Formula, Case, Theory, Remark, Longitudinal wave velocity along the c axis at constant electric displacement [km s⁻¹]
"(Li, Ga)-codoped w-ZnO with Li on 25% and Ga on 25% of cation sites", "relaxed lattice parameters and positions (zero stress), one Zn₂₄Li₁₂Ga₁₂O₄₈ SQS, no configurational averaging", r2SCAN+rVV10, not checked against measurements, 6.26
"wz-AlN with Si and compensating vacancies on 6.25% and 2.08% of the cation lattice sites, respectively", "(0001)-oriented film at +3% biaxial strain, single Al₄₄Si₃N₄₈ special quasirandom structure", r2SCAN+rVV10, not checked against measurements, 10.36
"(In, Y)-codoped w-AlN with In on 16.7% and Y on 16.7% of cation sites", "relaxed lattice parameters and positions (zero stress), one Al₃₂In₈Y₈N₄₈ SQS, no configurational averaging", DFT (r2SCAN), -, 8.19
wurtzite GaN with B on 4.17% of the cation sites, "(0001) film at -3% biaxial strain, one quasi-random Ga46B2N48 cell", DFT (r2SCAN), not checked against measurements, 8.63
"AlN (wurtzite), Dy content 4.17% of cation sites", "relaxed lattice parameters and positions (zero stress), one Al₄₆Dy₂N₄₈ SQS, no configurational averaging", DFT (LDA), -, 10.09
wurtzite GaN with Mg on 8.33% of the cation sites and Zr on 8.33% of the cation sites, "(0001) film at +2% biaxial strain, one quasi-random Ga40Mg4Zr4N48 cell", r2SCAN+rVV10, not checked against measurements, 7.38
"AlN (wurtzite), In content 41.7% of cation sites", "relaxed lattice parameters and positions (zero stress), one Al₂₈In₂₀N₄₈ SQS, no configurational averaging", DFT (r2SCAN), -, 8.00
hexagonal wurtzite Al₀.₇₅Sc₀.₂₅N with a cation-site Zn fraction of 2.08% and an anion-site O fraction of 2.08%, "relaxed lattice parameters and positions (zero stress), one Al₃₅Sc₁₂ZnN₄₇O SQS, no configurational averaging", DFT (r2SCAN), -, 9.30
"Ga₀.₇₅Sc₀.₂₅N (wurtzite), Lu content 4.17% of cation sites", "relaxed lattice parameters and positions (zero stress), one Ga₃₄Sc₁₂Lu₂N₄₈ SQS, no configurational averaging", DFT (r2SCAN), not checked against measurements, 6.99
"AlN (wurtzite), Gd content 16.7% of cation sites", "(0001)-oriented film at 0% biaxial strain, single Al₄₀Gd₈N₄₈ special quasirandom structure", DFT-PBEsol, not checked against measurements, 8.20
"GaN (wurtzite), Dy content 4.17% of cation sites", "relaxed lattice parameters and positions (zero stress), one Ga₄₆Dy₂N₄₈ SQS, no configurational averaging", DFT (r2SCAN), not checked against measurements, 7.71
"(Zn, Si)-codoped w-Al₀.₆₇Sc₀.₃₃N with Zn on 8.33% and Si on 8.33% of cation sites", "relaxed lattice parameters and positions (zero stress), one Al₂₄Sc₁₆Si₄Zn₄N₄₈ SQS, no configurational averaging", DFT (r2SCAN), -, 8.46